DFT results

| Compound | Space group | Functional | Result | lab value |
|---|---|---|---|---|
| hexagonal Sc₆CoGa₂ | P-62m, no. 189 | r2SCAN | average atomic basin volume of scandium from Bader analysis 14.0 Å³; average atomic basin volume of cobalt from Bader analysis 32.3 Å³; average atomic basin volume of gallium from Bader analysis 33.6 Å³ | - |
| hexagonal Ba₃In₂Al₃ | P6₃/mmc, no. 194 | r2SCAN | intensity reflection coefficient at 450 nm 52 %; intensity reflection coefficient at 550 nm 50 %; intensity reflection coefficient at 633 nm 52 %; intensity reflection coefficient at 650 nm 52 % | - |
| CoPt | Cmcm | r2SCAN | real relative permittivity (n² − k²) at 633 nm -11; imaginary part of the dielectric function at 633 nm 32 | - |
| triclinic C₁₂H₁₂HgI₂N₂ | P-1, no. 2 | HSE06 | calculated lowest direct bandgap 3.31 eV; calculated electronic band gap Eg with SOC included 3.01 eV; calculated smallest same-k valence-to-conduction gap with SOC 3.12 eV | - |
| tetragonal Cs₂Hg₆S₇ | P4₂nm, no. 102 | HSE06 | calculated lowest direct bandgap 1.53 eV; calculated electronic band gap Eg with SOC included 1.52 eV; calculated smallest same-k valence-to-conduction gap with SOC 1.52 eV | band gap 1.63 eV (tetragonal), band gap 1.64 eV (direct) |
| cubic TiVRu₂ | Fm-3m, no. 225 | r2SCAN | DOS at EF 0.72 per eV per atom | - |
| tetragonal BaPdPtGa₂ | I-4m2, no. 119 | r2SCAN | real relative permittivity (n² − k²) at 633 nm -7.3; imaginary part of the dielectric function at 633 nm 9.1 | - |
| monoclinic BiH₄Cl | P2₁/m, no. 11 | r2SCAN+rVV10 | me* along a 0.061 m_e; me*[010] 1.4 m_e; effective electron mass along c* 9.9 m_e | - |